Calculations on a surface Al atom (bonded to 3 O and H; 0.3 Å above the adsorbate-free surface's top heavy atom) beside intact adsorbed BH3 on bare α-Al₂O₃ (0001) substrate (at a coverage of 0.73/nm²) with HSE06 ΔSCF on r2SCAN+rVV10 geometries (remark: its lab check passed, but had no case like this; its calibration, in a metal, may not carry over) yield an E_B(Al 2p3/2) (adsorbate-free surface E_vac = 0, calibrated to one experimental line) of 78.90 eV.